Simulation summary

With LDA on r²SCAN+rVV10 geometries, we obtain for a freestanding ZrO$_2$ membrane with (001) faces and 6 cation layers, derived from the tetragonal P42/nmc polymorph (indexed in a 3.6 × 3.6 × 5.2 Å basis, double-sided HF adsorption, 1 per side per 26 Å² cell) (remark: not checked against measurements) an E$_{rel}$ of the parent crystal (reference: bulk monoclinic P21/c) of 54.7 meV per cation.
Calculations on an unsupported r-HfO$_2$(111) film (R3, 2 cation layers) (indexing cell: 5.1 × 5.1 × 5.1 Å, surfaces: bare, face naming: by as-cut polarization) with HSE06 on r²SCAN+rVV10 geometries (remark: not checked against measurements) yield an E$_{rel}$ of the parent crystal (reference: bulk monoclinic P21/c) of 210.9 meV per cation.